Computed values

AlN<sub>2</sub>Sc in P4/mmm, under 6 GPa pressure by sX-LDA -> theoretical smallest direct gap 1.526 eV
Ba6ZrTe3Se5 in Fmm2 by MACE-MPA-0 (machine-learned potential) (remark: without LO-TO splitting) -> highest Γ-point phonon frequency 145 cm⁻¹
Nb<sub>5</sub>Ni in Cmmm, (001)-plane biaxial strain: +2%, cell clamped out of plane by r²SCAN -> average nearest-neighbor distance 2.760 Å, minimum first-shell coordination distance d<sub>min</sub> of Ni 2.758 Å, longest Ni–X distance (X = first-shell neighbor) 3.303 Å
AlRh in P4/mmm by r²SCAN -> near-Fermi-level density of states (DOS, window half-width ≈ 0.2 eV) 0.255 states/eV per atom, average Fermi velocity 5.643 10⁵ m/s, isotropically averaged Drude plasma energy 4.992 eV, ħω_p,ab 4.980 eV, Drude ħω_p (c-axis component) 5.016 eV, product of resistivity and electron mean free path, averaged over directions 17.25 10⁻¹⁶ Ω m²